{"formula": "NiRh4IrGa2", "sg": "P4/mmm", "xc": "r²SCAN with spin–orbit coupling", "MAE density [MJ/m³]": 1.95, "MAE [meV per magnetic atom]": 1.3}
{"formula": "La3Al2CrO9", "sg": "P-3m1", "xc": "r²SCAN with spin–orbit coupling", "MAE density [MJ/m³]": 0.011}
{"formula": "Sc3Zr3MnSb2", "sg": "P-62m", "xc": "r²SCAN with spin–orbit coupling", "MAE density [MJ/m³]": -0.26, "MAE [meV per magnetic atom]": -0.32}
{"formula": "BaVSeS2", "sg": "Amm2", "xc": "r²SCAN with spin–orbit coupling", "MAE density [MJ/m³]": 0.28, "MAE [meV per magnetic atom]": 0.21}